First-principles data

Q: What does PBEsol give for CdZnAsI (space group R3m, rhombohedral) (biaxially strained by -1% in the (0001) plane)?
A: The lattice constant a is 4.385 Å, the lattice constant c is 21.54 Å, the density is 5.271 g/cm³, the mean distance to the nearest neighbour is 2.515 Å, the shortest distance from I to its first shell of neighbours is 2.849 Å and the longest distance from I to its first shell of neighbours is 2.849 Å.